Simulation summary

Task: estimate the r2SCAN+rVV10//rev-vdW-DF2 result for atomic H adsorbed on Ru(0001) precovered with 1.3 chd per nm² (1.59 nm² cell, chd: 1,3-cyclohexadiene) (remark: the same calculation in rev-vdW-DF2 missed its lab check on clean surfaces; the search may have missed a lower arrangement of the layer; the clean surface's cell may differ in width).
Answer: adsorption energy difference from the bare surface (positive if weaker) 0.03 eV

Task: estimate the rev-vdW-DF2 result for MoO2(acac)2 adsorbed on Mo(110) precovered with 11.4 Si per nm² (1.75 nm² cell, acac: acetylacetonate) (remark: this method missed its lab check on clean surfaces; an adsorbed state may be short-lived; it binds differently on the clean surface).
Answer: adsorption energy difference from the bare surface (positive if weaker) 2.86 eV

Q: What does rev-vdW-DF2 give for RhCp(CO)2 adsorbed on Rh(111) precovered with 10.2 O per nm² (1.57 nm² cell) (remark: this method missed its lab check on clean surfaces; it may split as it lands)?
A: The adsorption energy difference from the bare surface (positive if weaker) is 0.89 eV.

Task: estimate the rev-vdW-DF2 result for Cu(hfac)2 adsorbed on Al-terminated θ-CuAl2(001) precovered with 15.9 Al per nm² (1.83 nm² cell, hfac: hexafluoroacetylacetonate) (remark: this method missed its lab check on clean surfaces; it may split as it lands; it binds differently on the clean surface).
Answer: adsorption energy difference from the bare surface (positive if weaker) 1.54 eV

Q: What does rev-vdW-DF2 give for Ti(N(CH3)2)4 adsorbed on Si-terminated C54-TiSi2(111) precovered with 8.8 Si per nm² (1.82 nm² cell) (remark: this method missed its lab check on clean surfaces; the search may have missed a lower arrangement of the layer; it binds differently on the clean surface)?
A: The adsorption energy difference from the bare surface (positive if weaker) is 0.18 eV.

Task: estimate the r2SCAN+rVV10//rev-vdW-DF2 result for NH2 adsorbed on Ir(111) precovered with 1.9 (MeCp) per nm² (1.61 nm² cell) (remark: the same calculation in rev-vdW-DF2 missed its lab check on clean surfaces; the clean surface's cell may differ in width).
Answer: adsorption energy difference from the bare surface (positive if weaker) 0.32 eV

Q: What does optB88-vdW//rev-vdW-DF2 give for Al(CH3)3 adsorbed on the Cp-precovered, Al/Ni-terminated NiAl(110) surface (1.8 Cp/nm²) (1.64 nm² cell) (remark: the same calculation in rev-vdW-DF2 missed its lab check on clean surfaces; the clean surface's cell may differ in width)?
A: The adsorption energy difference from the bare surface (positive if weaker) is -0.19 eV.

Q: What does RPBE//rev-vdW-DF2 give for CoCp(CO)2 adsorbed on Co/Si-terminated CoSi(100) precovered with 20.5 Co per nm² (1.56 nm² cell) (remark: the same calculation in rev-vdW-DF2 missed its lab check on clean surfaces; may include the slab's own magnetism; a pose with a barely broken bond is lower; an adsorbed state may be short-lived; it may split as it lands; it binds differently on the clean surface)?
A: The adsorption energy difference from the bare surface (positive if weaker) is 0.03 eV.